r2SCAN on HSE06 geometries gives Ge on Zr's site next to Si on Zr's site in monoclinic ZrO2 (P21/c) (charge +1, spin 1/2, about C1 symmetry, nucleus: Zr with 7 O at 2.04 to 2.27 Å, 2.25 Å from the atom with the most spin) (remark: the isotropic part is numerically unsure by about 3 MHz; the isotropic part lacks core polarization; in a test radical the isotropic part was over 25% off the all-electron value) an isotropic hyperfine parameter a for zirconium-91 of 5.74 MHz.